Simulation summary

Task: estimate the r²SCAN+rVV10 result for MoTeSe (R3m).
Answer: layer strain when freed -0.2 %, layer spacing in the crystal 6.81 Å and shortest contact between layers 3.89 Å